Simulation summary

Sc2YN3 in P21/m / DFT (r2SCAN) / cell volume per atom 12.5 Å³/atom
ordered Mg₁.₅Zn₀.₅SiO₄ in Cm, ε_[001] = +1%, uniaxial / MACE-MPA-0 (machine-learned potential) / cell volume per atom 9.1 Å³/atom
Au2 In4 Ni1 in R3̄m / hybrid DFT (HSE06) / electronic density of states near the Fermi level (within about 0.2 eV) 0.362 states/eV per atom
AlScInN3 in P2/m / DFT (r2SCAN) / ΔHf -1.03 eV atom⁻¹
MgZn5O6 in P-3m1 / WC / effective mass of electrons 0.21 m_0
CsPdBr3 in C2/m / v2-sregTM / calculated minimum vertical band gap 1.482 eV
Hf1 Mo1 Ta1 W1 in Pmmm, at the lattice parameters of TiTaWMo / PET-MAD-S 1.6 (machine-learned potential) (remark: without LO-TO splitting) / highest optical phonon frequency at Γ 230 cm-1
Ru1 Si1 Y2 in P4/mmm / DFT (r2SCAN) / calculated density 6.153 g/cm³ / average nearest-neighbor distance 2.981 Å / lattice parameter along the a axis 3.515 Å / lattice parameter c 6.707 Å / average nearest-neighbor distance at the 14-coordinate Si site 3.216 Å